Calculated properties

r²SCAN gives EuCoOS (P63mc) a bare plasma frequency ω<sub>pl</sub> of 0.62 eV, a root-mean-square Fermi velocity of 0.83 ×10⁵ m/s, a ρ<sub>0λ</sub> product of 136 ×10⁻¹⁶ Ω m², a smallest principal plasma frequency of 0.59 eV, an ω<sub>p</sub>,max of 0.68 eV and a ρλ product along the best axis of 126 ×10⁻¹⁶ Ω m².
r²SCAN predicts that LaAu4InAl2 (R-3m) has a bare plasma frequency ω<sub>pl</sub> of 5.07 eV, a root-mean-square Fermi velocity of 8.18 ×10⁵ m/s, a ρ<sub>0λ</sub> product of 16.4 ×10⁻¹⁶ Ω m², a smallest principal plasma frequency of 2.89 eV, an ω<sub>p</sub>,max of 5.87 eV and a ρλ product along the best axis of 12.6 ×10⁻¹⁶ Ω m².
r²SCAN predicts that VNi<sub>6</sub>Rh<sub>2</sub> (#12) has a bare plasma frequency ω<sub>pl</sub> of 3.97 eV, a root-mean-square Fermi velocity of 2.94 ×10⁵ m/s, a ρ<sub>0λ</sub> product of 10.3 ×10⁻¹⁶ Ω m², a smallest principal plasma frequency of 3.47 eV, an ω<sub>p</sub>,max of 4.31 eV and a ρλ product along the best axis of 9.12 ×10⁻¹⁶ Ω m².
r²SCAN gives Ba<sub>2</sub>Mg<sub>6</sub>Al (#12) a bare plasma frequency ω<sub>pl</sub> of 3.33 eV, a root-mean-square Fermi velocity of 4.74 ×10⁵ m/s, a ρ<sub>0λ</sub> product of 22.6 ×10⁻¹⁶ Ω m², a smallest principal plasma frequency of 3.23 eV, an ω<sub>p</sub>,max of 3.49 eV and a ρλ product along the best axis of 20.3 ×10⁻¹⁶ Ω m².
r²SCAN+rVV10 predicts that Sr<sub>3</sub>MgO (#221) has a bare plasma frequency ω<sub>pl</sub> of 3.05 eV, a root-mean-square Fermi velocity of 3.81 ×10⁵ m/s, a ρ<sub>0λ</sub> product of 22.8 ×10⁻¹⁶ Ω m² and a degree of spin polarization of the current of -2 %.
r²SCAN+rVV10 gives In<sub>2</sub>SnBi (#99) a bare plasma frequency ω<sub>pl</sub> of 7.33 eV, a root-mean-square Fermi velocity of 10.6 ×10⁵ m/s, a ρ<sub>0λ</sub> product of 10.6 ×10⁻¹⁶ Ω m², a smallest principal plasma frequency of 6.34 eV, an ω<sub>p</sub>,max of 7.78 eV and a ρλ product along the best axis of 9.58 ×10⁻¹⁶ Ω m².
r²SCAN gives Y<sub>6</sub>Mg<sub>23</sub>S (#225) a bare plasma frequency ω<sub>pl</sub> of 2.33 eV, a root-mean-square Fermi velocity of 2.97 ×10⁵ m/s and a ρ<sub>0λ</sub> product of 30.9 ×10⁻¹⁶ Ω m².
r²SCAN predicts that ZrAu<sub>2</sub>Al<sub>2</sub> (#129) has a bare plasma frequency ω<sub>pl</sub> of 4.42 eV, a root-mean-square Fermi velocity of 6.11 ×10⁵ m/s, a ρ<sub>0λ</sub> product of 16.6 ×10⁻¹⁶ Ω m², a smallest principal plasma frequency of 3.82 eV, an ω<sub>p</sub>,max of 4.70 eV and a ρλ product along the best axis of 15.2 ×10⁻¹⁶ Ω m².
r²SCAN predicts that Sr<sub>3</sub>Rh<sub>7</sub>Cu<sub>2</sub> (#166) has a bare plasma frequency ω<sub>pl</sub> of 3.49 eV, a root-mean-square Fermi velocity of 3.43 ×10⁵ m/s, a ρ<sub>0λ</sub> product of 14.6 ×10⁻¹⁶ Ω m², a smallest principal plasma frequency of 2.61 eV, an ω<sub>p</sub>,max of 3.85 eV and a ρλ product along the best axis of 12.4 ×10⁻¹⁶ Ω m².
r²SCAN+rVV10 gives La<sub>5</sub>GeTe<sub>4</sub> (#87) a bare plasma frequency ω<sub>pl</sub> of 3.85 eV, a root-mean-square Fermi velocity of 6.11 ×10⁵ m/s, a ρ<sub>0λ</sub> product of 20.8 ×10⁻¹⁶ Ω m², a smallest principal plasma frequency of 3.70 eV, an ω<sub>p</sub>,max of 4.14 eV and a ρλ product along the best axis of 18.4 ×10⁻¹⁶ Ω m².
r²SCAN gives Mg2GaSi (P21/m) a bare plasma frequency ω<sub>pl</sub> of 4.98 eV, a root-mean-square Fermi velocity of 9.98 ×10⁵ m/s, a ρ<sub>0λ</sub> product of 20.4 ×10⁻¹⁶ Ω m², a smallest principal plasma frequency of 3.97 eV, an ω<sub>p</sub>,max of 5.81 eV and a ρλ product along the best axis of 16.2 ×10⁻¹⁶ Ω m².
r²SCAN predicts that Sr<sub>2</sub>Au<sub>3</sub>Ge<sub>5</sub> (#72) has a bare plasma frequency ω<sub>pl</sub> of 3.78 eV, a root-mean-square Fermi velocity of 6.22 ×10⁵ m/s, a ρ<sub>0λ</sub> product of 23.5 ×10⁻¹⁶ Ω m², a smallest principal plasma frequency of 2.93 eV, an ω<sub>p</sub>,max of 4.20 eV and a ρλ product along the best axis of 19.0 ×10⁻¹⁶ Ω m².
r²SCAN predicts that Ca<sub>6</sub>Pd<sub>2</sub>Al (#71) has a bare plasma frequency ω<sub>pl</sub> of 2.34 eV, a root-mean-square Fermi velocity of 3.30 ×10⁵ m/s, a ρ<sub>0λ</sub> product of 33.2 ×10⁻¹⁶ Ω m², a smallest principal plasma frequency of 1.68 eV, an ω<sub>p</sub>,max of 2.92 eV and a ρλ product along the best axis of 22.8 ×10⁻¹⁶ Ω m².
r²SCAN gives Lu2Ni21B6 (Fm-3m) a bare plasma frequency ω<sub>pl</sub> of 2.77 eV, a root-mean-square Fermi velocity of 2.55 ×10⁵ m/s, a ρ<sub>0λ</sub> product of 19.7 ×10⁻¹⁶ Ω m² and a degree of spin polarization of the current of 28 %.
r²SCAN predicts that Co2Ni8Zn (C2/m) has a bare plasma frequency ω<sub>pl</sub> of 5.40 eV, a root-mean-square Fermi velocity of 3.90 ×10⁵ m/s, a ρ<sub>0λ</sub> product of 9.94 ×10⁻¹⁶ Ω m², a smallest principal plasma frequency of 5.18 eV, an ω<sub>p</sub>,max of 5.52 eV and a ρλ product along the best axis of 9.52 ×10⁻¹⁶ Ω m².
r²SCAN gives SrYMg<sub>6</sub> (#38) a bare plasma frequency ω<sub>pl</sub> of 3.96 eV, a root-mean-square Fermi velocity of 4.86 ×10⁵ m/s, a ρ<sub>0λ</sub> product of 16.2 ×10⁻¹⁶ Ω m², a smallest principal plasma frequency of 3.88 eV, an ω<sub>p</sub>,max of 4.03 eV and a ρλ product along the best axis of 15.9 ×10⁻¹⁶ Ω m².
r²SCAN predicts that Mn<sub>4</sub>AuSiC<sub>2</sub> (#187) has a bare plasma frequency ω<sub>pl</sub> of 2.13 eV, a root-mean-square Fermi velocity of 2.37 ×10⁵ m/s, a ρ<sub>0λ</sub> product of 30.7 ×10⁻¹⁶ Ω m², a smallest principal plasma frequency of 1.57 eV, an ω<sub>p</sub>,max of 2.36 eV and a ρλ product along the best axis of 25.4 ×10⁻¹⁶ Ω m².
r²SCAN gives Mg<sub>8</sub>Rh<sub>2</sub>In (#12) a bare plasma frequency ω<sub>pl</sub> of 4.63 eV, a root-mean-square Fermi velocity of 7.56 ×10⁵ m/s, a ρ<sub>0λ</sub> product of 18.1 ×10⁻¹⁶ Ω m², a smallest principal plasma frequency of 4.15 eV, an ω<sub>p</sub>,max of 5.02 eV and a ρλ product along the best axis of 16.1 ×10⁻¹⁶ Ω m².
r²SCAN+rVV10 predicts that Sr<sub>2</sub>CuSbP (#36) has a bare plasma frequency ω<sub>pl</sub> of 2.61 eV, a root-mean-square Fermi velocity of 4.34 ×10⁵ m/s, a ρ<sub>0λ</sub> product of 35.3 ×10⁻¹⁶ Ω m², a smallest principal plasma frequency of 0.42 eV, an ω<sub>p</sub>,max of 4.02 eV and a ρλ product along the best axis of 16.7 ×10⁻¹⁶ Ω m².
r²SCAN gives V<sub>12</sub>Pt<sub>3</sub>As (#47) a bare plasma frequency ω<sub>pl</sub> of 2.05 eV, a root-mean-square Fermi velocity of 1.33 ×10⁵ m/s, a ρ<sub>0λ</sub> product of 17.8 ×10⁻¹⁶ Ω m², a smallest principal plasma frequency of 1.70 eV, an ω<sub>p</sub>,max of 2.25 eV and a ρλ product along the best axis of 15.7 ×10⁻¹⁶ Ω m².
r²SCAN predicts that MgRuSn4 (I4/mcm) has a bare plasma frequency ω<sub>pl</sub> of 2.48 eV, a root-mean-square Fermi velocity of 4.65 ×10⁵ m/s, a ρ<sub>0λ</sub> product of 44.3 ×10⁻¹⁶ Ω m², a smallest principal plasma frequency of 1.72 eV, an ω<sub>p</sub>,max of 3.55 eV and a ρλ product along the best axis of 24.3 ×10⁻¹⁶ Ω m².
r²SCAN predicts that Ti<sub>5</sub>Mo<sub>4</sub>In (#123) has a bare plasma frequency ω<sub>pl</sub> of 5.08 eV, a root-mean-square Fermi velocity of 3.69 ×10⁵ m/s, a ρ<sub>0λ</sub> product of 7.65 ×10⁻¹⁶ Ω m², a smallest principal plasma frequency of 2.67 eV, an ω<sub>p</sub>,max of 5.92 eV and a ρλ product along the best axis of 5.64 ×10⁻¹⁶ Ω m².
r²SCAN+rVV10 gives RuAgSb<sub>6</sub> (#12) a bare plasma frequency ω<sub>pl</sub> of 2.11 eV, a root-mean-square Fermi velocity of 3.13 ×10⁵ m/s, a ρ<sub>0λ</sub> product of 38.6 ×10⁻¹⁶ Ω m², a smallest principal plasma frequency of 1.75 eV, an ω<sub>p</sub>,max of 2.43 eV and a ρλ product along the best axis of 30.0 ×10⁻¹⁶ Ω m².
r²SCAN gives Ti<sub>3</sub>Fe<sub>8</sub>Si (#160) a bare plasma frequency ω<sub>pl</sub> of 2.94 eV, a root-mean-square Fermi velocity of 2.76 ×10⁵ m/s, a ρ<sub>0λ</sub> product of 17.1 ×10⁻¹⁶ Ω m², a smallest principal plasma frequency of 2.83 eV, an ω<sub>p</sub>,max of 3.14 eV and a ρλ product along the best axis of 16.3 ×10⁻¹⁶ Ω m².
r²SCAN predicts that Sr<sub>2</sub>MgZn<sub>3</sub>Sn<sub>4</sub> (#115) has a bare plasma frequency ω<sub>pl</sub> of 4.58 eV, a root-mean-square Fermi velocity of 10.1 ×10⁵ m/s, a ρ<sub>0λ</sub> product of 26.5 ×10⁻¹⁶ Ω m², a smallest principal plasma frequency of 1.34 eV, an ω<sub>p</sub>,max of 5.52 eV and a ρλ product along the best axis of 18.7 ×10⁻¹⁶ Ω m².
r²SCAN predicts that La<sub>2</sub>NiAl<sub>6</sub>Si<sub>4</sub> (#166) has a bare plasma frequency ω<sub>pl</sub> of 3.33 eV, a root-mean-square Fermi velocity of 6.17 ×10⁵ m/s, a ρ<sub>0λ</sub> product of 28.7 ×10⁻¹⁶ Ω m², a smallest principal plasma frequency of 1.97 eV, an ω<sub>p</sub>,max of 3.84 eV and a ρλ product along the best axis of 22.0 ×10⁻¹⁶ Ω m².
r²SCAN gives SrPt<sub>2</sub>AlSi (#129) a bare plasma frequency ω<sub>pl</sub> of 4.91 eV, a root-mean-square Fermi velocity of 5.56 ×10⁵ m/s, a ρ<sub>0λ</sub> product of 11.9 ×10⁻¹⁶ Ω m², a smallest principal plasma frequency of 3.81 eV, an ω<sub>p</sub>,max of 5.37 eV and a ρλ product along the best axis of 9.82 ×10⁻¹⁶ Ω m².
r²SCAN+rVV10 gives FrKTe<sub>4</sub> (#123) a bare plasma frequency ω<sub>pl</sub> of 6.58 eV, a root-mean-square Fermi velocity of 15.7 ×10⁵ m/s, a ρ<sub>0λ</sub> product of 18.7 ×10⁻¹⁶ Ω m², a smallest principal plasma frequency of 0.38 eV, an ω<sub>p</sub>,max of 8.05 eV and a ρλ product along the best axis of 12.5 ×10⁻¹⁶ Ω m².
r²SCAN gives Ag<sub>5</sub>SeF<sub>4</sub> (#87) a bare plasma frequency ω<sub>pl</sub> of 1.87 eV, a root-mean-square Fermi velocity of 2.07 ×10⁵ m/s, a ρ<sub>0λ</sub> product of 30.6 ×10⁻¹⁶ Ω m², a smallest principal plasma frequency of 1.23 eV, an ω<sub>p</sub>,max of 2.73 eV and a ρλ product along the best axis of 14.7 ×10⁻¹⁶ Ω m².
r²SCAN gives Sr2Au3As (Fmmm) a bare plasma frequency ω<sub>pl</sub> of 3.10 eV, a root-mean-square Fermi velocity of 5.32 ×10⁵ m/s, a ρ<sub>0λ</sub> product of 33.4 ×10⁻¹⁶ Ω m², a smallest principal plasma frequency of 0.88 eV, an ω<sub>p</sub>,max of 3.83 eV and a ρλ product along the best axis of 21.7 ×10⁻¹⁶ Ω m².
r²SCAN predicts that TiRhIn<sub>5</sub> (#123) has a bare plasma frequency ω<sub>pl</sub> of 3.26 eV, a root-mean-square Fermi velocity of 4.21 ×10⁵ m/s, a ρ<sub>0λ</sub> product of 21.6 ×10⁻¹⁶ Ω m², a smallest principal plasma frequency of 3.00 eV, an ω<sub>p</sub>,max of 3.38 eV and a ρλ product along the best axis of 19.0 ×10⁻¹⁶ Ω m².
r²SCAN gives LaMg9Zn3 (C2/m) a bare plasma frequency ω<sub>pl</sub> of 4.33 eV, a root-mean-square Fermi velocity of 6.88 ×10⁵ m/s, a ρ<sub>0λ</sub> product of 19.6 ×10⁻¹⁶ Ω m², a smallest principal plasma frequency of 3.55 eV, an ω<sub>p</sub>,max of 5.48 eV and a ρλ product along the best axis of 13.3 ×10⁻¹⁶ Ω m².